Q: What does scalar-relativistic ωB97M-V give for an isolated pair of neutral Ni and Se atoms (lowest electronic state found, classical scattering by the repulsive part of the potential, by centre-of-mass energy) (remark: not checked against measurements)?
A: The momentum-transfer cross section (at 100 eV) is 3.59 Å², the momentum-transfer cross section (at 300 eV) is 2.31 Å², the momentum-transfer cross section (at 1000 eV) is 1.27 Å² and the momentum-transfer cross section (at 3000 eV) is 0.646 Å².

Task: estimate the scalar-relativistic Hartree-Fock result for an isolated pair of neutral Cd and Hg atoms (lowest electronic state found, classical scattering by the repulsive part of the potential, by centre-of-mass energy) (remark: not checked against measurements).
Answer: momentum-transfer cross section (at 100 eV) 5.92 Å², momentum-transfer cross section (at 300 eV) 3.83 Å², momentum-transfer cross section (at 1000 eV) 2.19 Å² and momentum-transfer cross section (at 3000 eV) 1.23 Å²

Task: estimate the scalar-relativistic Hartree-Fock result for an isolated pair of neutral O and Zr atoms (lowest electronic state found, classical scattering by the repulsive part of the potential, by centre-of-mass energy) (remark: not checked against measurements).
Answer: momentum-transfer cross section (at 100 eV) 2.57 Å², momentum-transfer cross section (at 300 eV) 1.60 Å², momentum-transfer cross section (at 1000 eV) 0.790 Å² and momentum-transfer cross section (at 3000 eV) 0.352 Å²

Q: What does scalar-relativistic CCSD(T) give for an isolated pair of neutral Y and Pt atoms (lowest electronic state found, classical scattering by the repulsive part of the potential, by centre-of-mass energy) (remark: not checked against measurements)?
A: The momentum-transfer cross section (at 100 eV) is 4.95 Å² and the momentum-transfer cross section (at 300 eV) is 3.32 Å².

Q: What does scalar-relativistic Hartree-Fock give for an isolated He⁰–Sn⁰ atom pair (energies in the center-of-mass system, classical scattering by the repulsive branch of the lowest state identified) (remark: not checked against measurements)?
A: The momentum-transfer cross section (at 100 eV) is 1.81 Å², the momentum-transfer cross section (at 300 eV) is 0.880 Å², the momentum-transfer cross section (at 1000 eV) is 0.358 Å² and the momentum-transfer cross section (at 3000 eV) is 0.132 Å².

Task: estimate the scalar-relativistic PBE0 result for an isolated pair of neutral S and Lu atoms (lowest electronic state found, classical scattering by the repulsive part of the potential, by centre-of-mass energy) (remark: not checked against measurements).
Answer: momentum-transfer cross section (at 100 eV) 4.00 Å², momentum-transfer cross section (at 300 eV) 2.47 Å², momentum-transfer cross section (at 1000 eV) 1.29 Å² and momentum-transfer cross section (at 3000 eV) 0.667 Å²

Task: estimate the scalar-relativistic ωB97M-V result for an isolated C⁰–Ne⁰ atom pair (energies in the center-of-mass system, classical scattering by the repulsive branch of the lowest state identified) (remark: not checked against measurements).
Answer: momentum-transfer cross section (at 100 eV) 1.35 Å², momentum-transfer cross section (at 300 eV) 0.719 Å², momentum-transfer cross section (at 1000 eV) 0.288 Å² and momentum-transfer cross section (at 3000 eV) 0.0954 Å²

Task: estimate the scalar-relativistic CCSD(T) result for an isolated Be⁰–Ne⁰ atom pair (energies in the center-of-mass system, classical scattering by the repulsive branch of the lowest state identified) (remark: not checked against measurements).
Answer: momentum-transfer cross section (at 100 eV) 1.24 Å², momentum-transfer cross section (at 300 eV) 0.610 Å², momentum-transfer cross section (at 1000 eV) 0.199 Å² and momentum-transfer cross section (at 3000 eV) 0.0628 Å²

Q: What does scalar-relativistic CCSD(T) give for an isolated Cu⁰–Mo⁰ atom pair (energies in the center-of-mass system, classical scattering by the repulsive branch of the lowest state identified) (remark: not checked against measurements; less sure, as one determinant describes the pair poorly)?
A: The momentum-transfer cross section (at 100 eV) is 3.91 Å², the momentum-transfer cross section (at 300 eV) is 2.45 Å², the momentum-transfer cross section (at 1000 eV) is 1.38 Å² and the momentum-transfer cross section (at 3000 eV) is 0.750 Å².

Task: estimate the scalar-relativistic r2SCAN result for an isolated Al⁰–Sr⁰ atom pair (energies in the center-of-mass system, classical scattering by the repulsive branch of the lowest state identified) (remark: not checked against measurements).
Answer: momentum-transfer cross section (at 100 eV) 3.95 Å², momentum-transfer cross section (at 300 eV) 2.15 Å², momentum-transfer cross section (at 1000 eV) 1.03 Å² and momentum-transfer cross section (at 3000 eV) 0.474 Å²

Task: estimate the scalar-relativistic ωB97M-V result for an isolated Rb⁰–Sb⁰ atom pair (energies in the center-of-mass system, classical scattering by the repulsive branch of the lowest state identified) (remark: not checked against measurements).
Answer: momentum-transfer cross section (at 100 eV) 5.48 Å², momentum-transfer cross section (at 300 eV) 3.35 Å², momentum-transfer cross section (at 1000 eV) 1.84 Å² and momentum-transfer cross section (at 3000 eV) 0.961 Å²

Task: estimate the scalar-relativistic MP2 result for an isolated pair of neutral Ge and Sb atoms (lowest electronic state found, classical scattering by the repulsive part of the potential, by centre-of-mass energy) (remark: not checked against measurements).
Answer: momentum-transfer cross section (at 100 eV) 4.58 Å² and momentum-transfer cross section (at 300 eV) 2.95 Å²